We ran r²SCAN+rVV10 on the calcium bismuth hydride Ca5Bi3H (space group P63/mcm) and found that its electron density of states mass is 3.6 m_e, its effective density of conduction states at 300 K is 1.7e+20 per cm³, its distance to the next conduction band is 0.00 eV, its hole mass is 0.14 m_e, its hole density of states mass is 0.14 m_e and its effective density of valence states at 300 K is 1.3e+18 per cm³.